Task: estimate the DFT-PBEsol result for HfZr2SiC4 (P3m1) (at 10 GPa).
Answer: effective mass of electrons 0.48 m_e

Q: What does DFT (LDA) give for Ti5Mg3 intermetallic (Cmmm)?
A: The mean density of states in a window of roughly ±0.2 eV centred on EF is 1.449 states/eV per atom.

Task: estimate the hybrid DFT (HSE06) result for the magnesium ruthenium iron oxide Mg2RuFeO6 (R3) (R3 order with 54% unlike pairs) (remark: doubtful).
Answer: magnetic moment per atom 0.50 Bohr magnetons per atom

Q: What does SevenNet-0 (machine-learned potential) give for CoUPbBaO6 (P4/nmm)?
A: The GH is 42.29 GPa, the polycrystalline Young's modulus (Hill) is 107.2 GPa, the highest phonon frequency at q = 0 for the cell used in the calculation is 740.7 1/cm, the ΔE relative to the F-43m configuration is 24.94 meV atom⁻¹, the isotropic Poisson ratio (VRH) is 0.267 and the speed of sound (longitudinal, polycrystalline) is 4.086 km/s.

Task: estimate the PBEsol+SOC result for Sc5CoGa4 intermetallic (P4/mmm) (-2% biaxial strain in the (001) plane).
Answer: mean density of states in a window of roughly ±0.2 eV centred on EF 0.462 states/eV per atom, largest single-site spin moment (m_max) 0.744 Bohr magnetons and maximum absolute local orbital moment 0.035 Bohr magnetons

Q: What does DFT-PBEsol give for HfPdNiAl intermetallic (P6_3mc)?
A: The R at 589 nm is 41.02 %, the n at 589 nm is 3.243, the optical extinction coefficient at a wavelength of 589 nm is 1.998, the n at 193 nm is 1.758 and the optical extinction coefficient at a wavelength of 193 nm is 2.022.

Task: estimate the PET-OMat-S (machine-learned potential) result for Ni2Cu5 intermetallic (R-3m).
Answer: GH 60.96 GPa, polycrystalline Young's modulus (Hill) 162.1 GPa, elastic stiffness c11 266.4 GPa, elastic stiffness c12 115.0 GPa, elastic stiffness c13 96.36 GPa and elastic stiffness c33 275.5 GPa

Q: What does PET-OMAD-S (machine-learned potential) give for TaIr3Al2 intermetallic (P6_3/mmc)?
A: The lowest ω_opt(Γ) (< 0 if imaginary) is 57.62 1/cm.

Q: What does PBEsol+DMFT give for Pd (Fm-3m) (-0.75% biaxial strain in the (111) plane)?
A: The largest lasting magnetic moment of any d shell in the paramagnetic regime is 0.131 Bohr magnetons, the maximum instantaneous local moment of a d shell is 0.734 Bohr magnetons and the m*/m_band is 1.281.

Q: What does r2SCAN+rVV10 give for Ni2CuAl6 intermetallic (Immm)?
A: The mean density of states in a window of roughly ±0.2 eV centred on EF is 0.364 states/eV per atom.

Task: estimate the MACE-MPA-0 (machine-learned potential) result for MnFe4 (C2/m) (+2.4% biaxial strain in the (001) plane).
Answer: E_strained − E_unstrained 12.35 meV atom⁻¹ and direction-averaged in-plane stress σip (positive for tension) 7.019 GPa

Q: What does DFT-PBEsol give for the chromium molybdenum vanadium nitride Cr2MoVN4 (P-6m2) (-1.5% biaxial strain in the (0001) plane)?
A: The mean density of states in a window of roughly ±0.2 eV centred on EF is 0.485 states/eV per atom, the E_strained − E_unstrained is 9.283 meV atom⁻¹ and the direction-averaged in-plane stress σip (positive for tension) is -11.69 GPa.